{"formula": "Mg₂AgGa₂", "sg": "C2/m, #12", "xc": "r²SCAN", "nearest neighbours (Ga–Ga) [Å]": 2.54, "nearest neighbours (Ag–Ga) [Å]": 2.58, "nearest neighbours (Mg–Ga) [Å]": 2.81}
{"formula": "La₃Pd₄Cu₄", "sg": "Immm, #71", "xc": "r²SCAN", "mean Bader basin volume (La) [Å³]": 21.5, "mean Bader basin volume (Pd) [Å³]": 21.1, "mean Bader basin volume (Cu) [Å³]": 16.7}